Simulation summary

PBEsol on HSE06 geometries gives a complex of an arsenic dopant on a nitrogen site and a beryllium dopant on a gallium site in wurtzite GaN (#186) (charge 0, spin 1/2, about Cs symmetry, nucleus: Ga with 4 N at 1.94 to 1.95 Å, 4.77 Å from the atom with the most spin, mean of 2 alike) (remark: the sign means little, as η is near 1) a nuclear quadrupole coupling constant (NQCC) of gallium-69 of 2.94 MHz.
DD-PBE0 on HSE06 geometries gives Tc on Ga's site in beta-Ga2O3 (C2/m) (charge +2, spin 1, on the Ga site with 6 O at a mean 2.00 Å, about C1 symmetry, nucleus: Ga with 6 O at 1.91 to 2.18 Å, 3.17 Å from the atom with the most spin) a nuclear quadrupole coupling constant (NQCC) of gallium-69 of 13.0 MHz and a Voronoi atomic spin population ρ of 0.006 electrons.